With rev-vdW-DF2//r2SCAN+rVV10, we obtain for the reaction O-H* + O-Hf(NEtMe)3* → (O)2Hf(NEtMe)2* + HNEtMe (later ligand exchange; following O-H* + Hf(NEtMe)4 → O-Hf(NEtMe)3* + HNEtMe; the grafted Hf is bonded to two O and one OH of the surface) on hydroxylated monoclinic ZrO2(001), with 7.5 bridging OH per nm² (1.07 nm² cell) (remark: not checked against measurements) a reaction energy including product desorption of 0.29 eV, a reaction energy to the separated products at the best site found of 0.22 eV, an energy change of reaction up to the adsorbed products of -0.88 eV and a desorption energy E_des (gaseous product) of 1.17 eV.
Calculations on the elementary step acac* → CH3C(O)CHC(CH2)O* + H* on the (111) surface of copper (acac: acetylacetonate) with optB88-vdW//rev-vdW-DF2 (remark: the same calculation in rev-vdW-DF2 missed its lab check) yield an activation barrier relative to the adsorbed reactant of 1.29 eV.
With r2SCAN molecular dynamics, we obtain for one impact of a neutral 25 eV Ar atom on dimerized Si(100) (2×1) with a single H chemisorbed on every dimer atom (incident along the normal, on a line that passes 1.92 Å from Si 1.2 Å below the top and 0.14 Å from Si 2.5 Å below the top, slab at 0 K, depths below the host's highest atom, negative above it) (remark: one trajectory, not a mean) a kinetic energy of the substrate at t = 40.2 fs of 6.13 eV, a kinetic energy of the substrate at t = 42.1 fs of 8.85 eV, a kinetic energy of the substrate at t = 166.7 fs of 4.04 eV, a kinetic energy of the substrate at t = 292.1 fs of 5.50 eV, a kinetic energy of the substrate at t = 417.5 fs of 3.09 eV and a kinetic energy of the substrate at t = 542.9 fs of 2.83 eV.
Calculations on gaseous VO2Cl (name: chlorodioxovanadium) with ωB97M-V//ωB97X-D3(BJ) (remark: not checked against measurements; unsure, as CCSD(T) disagrees) yield a vertical electron affinity EA_v of 2.81 eV.
Calculations on the reaction PH3(g) → PH2* + H* (dissociative adsorption) at the two atoms of one dimer (bare Si and bare Si) on clean Si0.25Ge0.75(001)-2×1 (2.51 nm² cell) with rev-vdW-DF2//r2SCAN+rVV10 (remark: r2SCAN+rVV10 missed its lab check on barriers; one random arrangement of the alloy) yield an activation barrier relative to the adsorbed state of 0.74 eV, a ΔE‡ measured from the infinitely separated reactants of -0.35 eV and an activation energy of the reverse reaction of 1.68 eV.
With r2SCAN+rVV10, we obtain for one Sb atom on free-standing pristine monolayer 1T-PtSe2 (where it lands from below) a net Bader charge of Sb of 0.67 e, a Sb magnetic moment (Hirshfeld) of 0.43 μ_B, a total magnetization of 1 μ_B, a closest Sb–Se distance of 2.54 angstrom and a closest Sb–Pt distance of 2.61 angstrom.
Calculations on tetrakis(dimethylamido)hafnium adsorbed on a full inhibitor layer of (dimethylamino)trimethylsilane (bound by SiMe3(NMe2) + H* → SiC3H9* + C2H7N; 2.7 per nm²) on amorphous MoO3 with 4.1 × 10¹⁴ OH/cm² (model of Mo native oxide) (1.46 nm² cell) with r2SCAN+rVV10 (remark: one patch of a glass that a learned potential made) yield a d(N_mol···H_inh), shortest of 2.40 angstrom, a height of the precursor's Hf relative to the undisturbed layer's topmost non-H atom of 2.0 angstrom and a total Bader charge of the adsorbed molecule of 0.03 e.
With r2SCAN-D4//ωB97X-D3(BJ), we obtain for the gas-phase dissociative electron attachment e⁻ + Ta(NtBu)Cl3 → TaCl3 + NtBu⁻ (remark: not checked against measurements; a ground state's spin is unsure) a 0 K thermochemical threshold energy of 5.85 eV.
Calculations on the N_O defect in a-In-Ga-Zn-O with a cation ratio of In:Ga:Zn = 1:1:2 (at an O site originally bonded to Ga at 1.79 Å, Ga at 1.85 Å, Zn at 1.94 Å) with HSE06 (remark: a learned potential made the glass; not checked against measurements, and a related check on crystals missed; the RPA puts such levels lower in energy; one site in one model) yield a (+1/-1) thermodynamic transition level below the conduction band edge of 0.89 eV.
With r2SCAN with HSE06 band edges, we obtain for a hydrogen-for-oxygen substitution (HO) in rutile O2Sn in P4_2/mnm, tetragonal (with the pure elements as reservoirs) (remark: not checked against measurements) a defect formation energy at mid-gap of 2.68 eV and an energetically most favorable charge state, Fermi level halfway between VBM and CBM of 1 e.
Calculations on the reaction Ru(tmm)(CO)3 → Ru(tmm)(CO)2* + CO* (Ru(tmm)(CO)3 = tricarbonyl(trimethylenemethane)ruthenium) at a full inhibitor layer of acetylacetone (enol) (bound by Hacac → C5H7O2* + ½ H2; 3.3 per nm²) on clean Mo(110) surface (1.54 nm² cell) with rev-vdW-DF2//r2SCAN+rVV10 (remark: not checked against measurements; a higher saddle may lie on the way; an unconfirmed saddle) yield a transition-state level, with the zero of energy at the separated reactants of 2.57 eV, an activation energy from the adsorbed state of 3.02 eV and a shift of the transition-state energy by the inhibitor, inhibited less uninhibited surface, each at its best site of 7.32 eV.
With r2SCAN ΔSCF on HSE06 geometries, we obtain for an N atom (bonded to 3 Si at 1.73 to 1.77 Å; 4.1 Å into the amorphous Si4O5N2 from the interface) in a stack of Si4O5N2/Si(001) interface (remark: atoms' shifts narrowly missed their lab check; one small model of the interface) a N 1s binding energy shift relative to the average inside the amorphous Si4O5N2 of 0.31 eV.
With rev-vdW-DF2, we obtain for the cyclo-C(CH2CH3)CH2CH2CH2CHCH adsorption structure on Ru(10-15) (remark: this method missed its lab check) an energy of formation from CH4(g) and H2(g) of 4.19 eV.
With RPBE//rev-vdW-DF2, we obtain for scission of SiCl2F2* into SiClF2* and Cl* on the (011) face of PtSi terminated by Si (axes b < a < c) (remark: not checked against measurements) a ΔE_rxn (species adsorbed separately) of -1.29 eV.
Calculations on 4H-SiC (P63mc) doped with 7.6×10²⁰ cm⁻³ Ga (1.56% of the Si sublattice) (periodic array of neutral dopants, site beside 4 C (hexagonal), at the undoped r2SCAN lattice, site symmetry 3m, no spin-orbit coupling) with TASK on r2SCAN geometries (remark: the same calculation in HSE06 missed its lab check; another form is close in energy, and other methods may prefer it) yield a hole optical mass of 1.12 m_0 and an unscreened plasma energy ħω_p of 0.967 eV.
With r2SCAN+rVV10 with HSE06 band edges, we obtain for a chromium-for-germanium substitution (CrGe) in α-GeTe (remark: a charge may not be stable; this method missed its lab check) a q_max (stable charge states) of 1 e.